Q: What does PBEsol + a wind-force scattering model give for a single Pd self-diffusion hop by the vacancy mechanism in Al₃Pd₂ [P3̄m1, No. 164] (4.22 Å jump with fractional vector 1, 1, 0) (remark: the same calculation in r2SCAN missed its lab check; its sign is often wrong in transition metals; the jump passes through an intermediate minimum)?
A: The electron-wind coefficient K, the wind's effective charge times the resistivity (negative if pushed along the electron flow) (current along the jump) is -277 μΩ cm.